| Formula | Symmetry | System | Functional | Result |
|---|---|---|---|---|
| Sr₅Al₁₀Si₁₄O₄₈ | P1 | - | r²SCAN | magnetic moment 0.00 μB per atom |
| Li₃Cu₈ (012) | P-1 | - | r²SCAN | adsorption energy of whole H2O in r2SCAN -0.67 eV |
| La₄AuSi₅O₁₈ | P1 | - | HSE | theoretical band gap 2.48 eV |
| Co₅Ni₇ (061) | Cmmm | - | r²SCAN | work function 4.98 eV |
| pyrite-type ruthenium ditelluride | - | - | r2SCAN+rVV10 | magnetic moment 0.00 μB per atom |
| CuIn₂AsTe₂ | I-4m2 | - | HSE06+D3 | formation energy -0.31 eV per atom |
| Sc₅TaN₆ | C2/m | - | r²SCAN | formation energy -2.08 eV per atom |
| Hf₄GaN₂ | P6₃/mmc | - | r²SCAN | density 12.46 g/cm³; energy above competing phases 70 meV/atom; cohesive energy 6.69 eV/atom; states at Fermi level 0.47 per eV per atom |
| Ti₅NbC₆ | C2/m | - | r²SCAN | density 5.42 g/cm³; energy above competing phases -3 meV/atom; cohesive energy 7.24 eV/atom; states at Fermi level 0.19 per eV per atom |
| AlSiCN | P3m1 | Oᵢ defect | r2SCAN, against HSE06's band edges | defect's donor level, below the conduction-band bottom 3.56 eV; defect's acceptor level, above the valence-band top 2.89 eV; defect's deepest level, from the nearer band edge 1.52 eV |
| MgGa₂GeN₄ | I-42m | Feᵢ defect | the study of a defect (r2SCAN, against HSE06's band edges) | defect's formation energy in mid-gap, under the growth that favours it 4.67 eV; interstitial's formation energy in mid-gap, from its element 4.58 eV |
| Zr₂IrZn (100) | P2₁/m | slab: large | BEEF-vdW, on RPBE's structures | adsorption energy of H by BEEF-vdW -0.60 eV |